| Crystal | Space group | Method | Bulk modulus K [GPa] |
|---|---|---|---|
| Rb2ZrTe3 | P21/c | r2SCAN+rVV10 | 16 |